r2SCAN gives a Ga atom (bonded to 4 O at 1.83 to 1.98 Å) in amorphous InGaZnO4 (cooled at 3 K/ps) (defect-free, quenched sample 3) (remark: such values missed their lab check; a learned potential made the glass) a ⁷¹Ga quadrupolar coupling constant C_Q of 22.1 MHz and an EFG tensor asymmetry of 0.40.